Computed values

[AM05] Hf4O [R-3], neutral N interstitial, 30-atom cell: calculated gap between filled and empty levels = 0.000 eV
[DFT-PBEsol] Cd3AlGa2Bi3Te3 [Cm]: bulk modulus = 41 GPa
[DFT-PBEsol] In2Al2PAs3 [Pmm2]: calculated widest gap near the Fermi level = 0.852 eV, calculated gap between filled and empty levels = 0.852 eV
[DFT-r2SCAN] W3MoS5Te3 [Pm], neutral interstitial S, 24 atoms per supercell, pure elements as reference (remark: doubtful: it includes the strain energy of another functional's geometry): formation energy = 1.48 eV
[SevenNet-0 (machine-learned potential)] Y5TeSe5 [C2/m]: volume = 27.0 Å³/atom
[DD-PBE0] Al5As3Sb2 [R3m], P substituting for As (site 1 of 3), 1 in 21: calculated widest gap near the Fermi level = 1.272 eV, calculated gap between filled and empty levels = 1.272 eV
[DFT-PBEsol] Hf2Cr3Mn [R-3m], Zr substituting for Hf, 1 in 8: density of states within about 0.4 eV of the Fermi level = 0.849 states/eV per atom
[DFT-HSE06] TaMo3Se6Te2 [Cm], neutral Te vacancy (next to 1 Mo and 2 Ta), 24-atom cell (remark: doubtful: the average over energy may be far from the value at the Fermi level itself, and can even change the other way): density of states within about 0.4 eV of the Fermi level = 0.094 states/eV per atom
[DFT-HSE06] CaNi2Zn3 [P6/mmm]: density of states within about 0.4 eV of the Fermi level = 0.393 states/eV per atom
[PBEsol+DMFT] Heusler MnCo2Si [Fm-3m]: largest lasting moment of a d shell in the paramagnet = 3.298 μB, largest instantaneous moment of a d shell = 3.498 μB
[MACE-MPA-0 (machine-learned potential)] NbCrP [P-62m] (remark: without LO-TO splitting): highest zone-center phonon = 431 cm-1
[DFT (LDA)] 1T-SiTe2 [P-3m1]: density of states within about 0.4 eV of the Fermi level = 0.482 states/eV per atom
[DFT-PBEsol] Ta4MoCr [P4/mmm], (110) surface plane, 11.2 Å thick film: calculated band gap = 0.00 eV
[HSE12s] InGaBi2 [C2/m], (110) surface, 8.5 Å film: work function = 4.09 eV
[DFT-r2SCAN] FrRb2Ag3Sb2 [R-3m], neutral vacant Fr site, 32 atoms per supercell, pure elements as reference: formation energy = 2.22 eV
[rSCAN] CaFeO2 [P4/mmm] (remark: doubtful: it includes the strain energy of another functional's geometry): energy of mixing from CaO and FeO in the Fm-3m structure = 148.2 meV/atom